Computed values

When the gas-phase ligand-exchange reaction SiF4 + AlH(CH3)2 → SiHF3 + Al(CH3)2F is calculated with ωB97M-V//ωB97X-D3(BJ) (remark: not checked against measurements), the relative enthalpy ΔH of the singlet TS in step 2 of 2 at 298 K (separated reactants as zero) is -21.5 kJ mol⁻¹.

We ran PBE0-D3(BJ)//ωB97X-D3(BJ) on the gas-phase ligand exchange TiF4 + Al(C2H5)3 → Ti(C2H5)F3 + Al(C2H5)2F (remark: not checked against measurements) and found that its relative enthalpy ΔH of the singlet TS in step 2 of 2 at 298 K (separated reactants as zero) is -47.6 kJ mol⁻¹.

We ran ωB97M-V//ωB97X-D3(BJ) on the gas-phase ligand-exchange reaction BBr3 + BH3 → BHBr2 + BH2Br (remark: not checked against measurements) and found that its relative enthalpy ΔH of the singlet TS in step 2 of 2 at 298 K (separated reactants as zero) is -24.0 kJ mol⁻¹.

We ran ωB97M-V//ωB97X-D3(BJ) on the gas-phase protolysis Ru(EtCp)(dmpd) + HCl → Ru(EtCp)Cl + Hdmpd (Hdmpd: 2,4-dimethyl-1,3-pentadiene, dmpd: 2,4-dimethylpentadienyl) (remark: this method missed its lab check on activation energies) and found that its relative enthalpy ΔH of the singlet TS in step 1 of 2 at 298 K (separated reactants as zero) is 22.1 kJ mol⁻¹.

When the gas-phase ligand exchange MoH2Cp2 + AlCl3 → MoH2CpCl + AlCpCl2 is calculated with r²SCAN-D4//ωB97X-D3(BJ) (remark: not checked against measurements), the relative enthalpy ΔH of the singlet TS in step 1 of 2 at 298 K (separated reactants as zero) is 33.1 kJ mol⁻¹.

When the gas-phase reaction Hf(CH3O)3Cp + HOSiH2OSiH2OH → Hf(OSiH2OSiH2OH)(CH3O)3 + CpH (path: direct proton transfer from the second OH; second reactant: a molecular model of a pair of neighbouring silanols; surface modeled: silica) is calculated with r²SCAN-D4//ωB97X-D3(BJ) (remark: not checked against measurements), the relative enthalpy ΔH of the singlet TS in step 1 of 2 at 298 K (separated reactants as zero) is -25.9 kJ mol⁻¹.

When the gas-phase reaction Al(CH3CH(CH3)O)(CH3)2 + Si(NH2)(OSiH3)3 → Al(CH3)2(NH2) + Si(OSiH3)3(OCH(CH3)2) (second reactant: a molecular model of an amino group on oxide; surface modeled: silicon oxynitride) is calculated with PW6B95-D3(BJ)//ωB97X-D3(BJ) (remark: not checked against measurements), the relative enthalpy ΔH of the singlet TS in step 1 of 2 at 298 K (separated reactants as zero) is -100.9 kJ mol⁻¹.

When the gas-phase reaction Al(CH3CH(CH3)O)(CH3)2 + HOSiH2OSiH2OH → Al(OSiH2OSiH2OH)(CH3CH(CH3)O)(CH3) + CH4 (path: direct proton transfer from the second OH; second reactant: a molecular model of a pair of neighbouring silanols; surface modeled: silica) is calculated with PBE0-D3(BJ)//ωB97X-D3(BJ) (remark: not checked against measurements), the relative enthalpy ΔH of the singlet TS in step 2 of 2 at 298 K (separated reactants as zero) is -149.8 kJ mol⁻¹.

When the gas-phase ligand exchange Ru(EtCp)(dmpd) + AlH3 → RuH(dmpd) + AlH2(EtCp) (dmpd: 2,4-dimethylpentadienyl) is calculated with PW6B95-D3(BJ)//ωB97X-D3(BJ) (remark: not checked against measurements; one step's saddle wasn't found in DFT), the relative enthalpy ΔH of the singlet TS in step 1 of 2 at 298 K (separated reactants as zero) is 32.6 kJ mol⁻¹.

When the gas-phase ligand-exchange reaction NbF5 + Al(CH3)3 → Nb(CH3)F4 + Al(CH3)2F is calculated with ωB97M-V//ωB97X-D3(BJ) (remark: not checked against measurements), the relative enthalpy ΔH of the singlet TS in step 2 of 2 at 298 K (separated reactants as zero) is -83.9 kJ mol⁻¹.

We ran r²SCAN-D4//ωB97X-D3(BJ) on the gas-phase ligand-exchange reaction RhCl(CO)2 + BH3 → RhH(CO)2 + BH2Cl (remark: not checked against measurements) and found that its relative enthalpy ΔH of the singlet TS in step 2 of 2 at 298 K (separated reactants as zero) is -136.1 kJ mol⁻¹.

We ran r²SCAN-D4//ωB97X-D3(BJ) on the gas-phase oxidative addition Ir(EtCp) + CH4 → IrH(EtCp)(CH3) (remark: the same calculation in ωB97M-V missed its lab check on activation energies; DFT didn't confirm the whole path; strong spin-orbit coupling is left out) and found that its enthalpy of the activated complex at 298 K relative to the separated-reactant asymptote (triplet route, elementary step 2 of 2) is -76.0 kJ mol⁻¹.

When the gas-phase ligand exchange RuF5 + AlH3 → RuHF4 + AlH2F is calculated with r²SCAN-D4//ωB97X-D3(BJ) (remark: not checked against measurements; part of the path wasn't followed, so the barrier may be higher), the transition-state enthalpy at 298 K (relative to the separated reactants, quartet path) is -50.6 kJ/mol.

When the gas-phase protolysis NbCl5 + N2H4 → Nb(NH2NH)Cl4 + HCl is calculated with ωB97M-V//ωB97X-D3(BJ) (remark: this method missed its lab check on activation energies), the relative enthalpy ΔH of the singlet TS in step 1 of 2 at 298 K (separated reactants as zero) is -21.6 kJ mol⁻¹.

When the gas-phase oxidative addition Ru(CH2CHCHCH2)(CO)2 + SiH4 → RuH(CH2CHCHCH2)(SiH3)(CO)2 is calculated with PBE0-D3(BJ)//ωB97X-D3(BJ) (remark: the same calculation in ωB97M-V missed its lab check on activation energies; a far lower saddle may exist), the relative enthalpy ΔH of the singlet TS in step 2 of 2 at 298 K (separated reactants as zero) is -83.8 kJ mol⁻¹.

We ran ωB97M-V//ωB97X-D3(BJ) on the gas-phase oxygen transfer Ru(C2H5)Cp(CO) + N2O → RuO(C2H5)Cp(CO) + N2 (remark: this method missed its lab check on activation energies; one step's saddle wasn't found in DFT) and found that its enthalpy of the activated complex at 298 K relative to the separated-reactant asymptote (triplet route, elementary step 1 of 2) is 168.7 kJ mol⁻¹.